At the r2SCAN level, P63mc AlN containing 3.0×10²¹ cm⁻³ of Se_N substitutional defects (6.25% of N sites) (neutral dopants on a regular lattice, r2SCAN cell of the dopant-free crystal, SOC off) (remark: not checked against measurements; the structure may be peculiar to so small a cell) shows a calculated mean energy of the minority-spin Se p level in the gap relative to the VBM of 0.070 eV, a calculated lower edge of the minority-spin Se p in-gap level relative to the valence band maximum of -0.49 eV, a calculated top of the minority-spin Se p level in the gap above the valence band edge of 0.55 eV, an occupation of the minority-spin Se p level in the band gap of 100 % and a Se site projection of the spin-minority Se p-derived gap state of 33 %.